DFT results

ordered W0.25Mo0.75S2 [No. 8], 2D form, 1L by r2SCAN+rVV10 → E_vac − E_VBM 6.1 eV
Mg2CdZn3O6 [No. 157] by DFT-PBEsol → cell volume per atom 12 A^3/atom
BiS2(001) surface [No. 12], film thickness 4.4 Å by DFT (LDA) (remark: doubtful: it includes the strain energy of another functional's geometry) → surface energy 0.3 J m⁻²
Nb2Mn [P-3m1] by SevenNet-0 (machine-learned potential) → lowest ω_opt(Γ) (< 0 if imaginary) 117.5 cm^-1
InAlGaN3 [No. 8] by DFT-PBE → D_calc 5.527 g/cm³, average nearest-neighbor distance ⟨dNN⟩ 1.962 angstrom, length of lattice vector a 12.12 angstrom, lattice parameter b 3.293 angstrom, c-axis lattice parameter 7.905 angstrom, β angle of the conventional unit cell 105.1 °
InAlS3 [No. 148], Cd incorporated on the In sublattice, doped with 12.5% cadmium by DFT-PBE → length of lattice vector a 6.343 angstrom, c-axis lattice parameter 17.32 angstrom, average distance from the dopant site to its 6 nearest neighbors 2.717 angstrom, change in average atomic volume 0.118 %
ordered Ge0.75Si0.25(11-20) surface [No. 156], d_slab = 5.9 Å, hydrogen termination by DFT-HSE06 → E_vac − E_VBM 5.5 eV
Ti4Pt4SiGe3 [P-43m] by DFT-PBEsol → D_calc 9.847 g/cm³, average nearest-neighbor distance ⟨dNN⟩ 2.542 angstrom, length of lattice vector a 5.900 angstrom, mean interatomic distance between germanium and its 4 nearest neighbouring atoms 2.568 angstrom, mean interatomic distance between silicon and its 4 nearest neighbouring atoms 2.516 angstrom
Ti7C3N4 [No. 160] by vdW-DF-cx → D(E) averaged from about 0.4 eV below to about 0.4 eV above EF 0.325 states/eV per atom
BeSnAs2(11-20) surface [No. 160], film thickness 7.9 Å by DFT (LDA) → calculated minimum direct band gap 0.459 eV
LaBi2O4Cl [No. 123], neutral La on the Bi site, 32-atom supercell, referenced to the pure elements by SevenNet-l3i5 (machine-learned potential) → formation energy -5.6 eV
LiAg2 [P-3m1] by DFT-PBE → cell volume per atom 17 A^3/atom